DFT results

An O atom (bonded to H and C, and to Rh of the surface) of intact adsorbed CF3COOH on bare Rh(111) (coverage 1.01 per nm²) was studied in r2SCAN ΔSCF on r2SCAN+rVV10 geometries (remark: not checked against measurements), where its XPS chemical shift of O 1s vs. O bonded to H and C in the free CF3COOH molecule, corrected by adding the adsorbate-free surface's work function equals -3.87 eV, its initial-state part of the O 1s shift (relative to O bonded to H and C in gaseous CF3COOH, after adding the adsorbate-free surface's work function) equals -0.26 eV and its final-state (screening) part of the O 1s shift (relative to O bonded to H and C in gaseous CF3COOH, after adding the adsorbate-free surface's work function) equals -3.61 eV.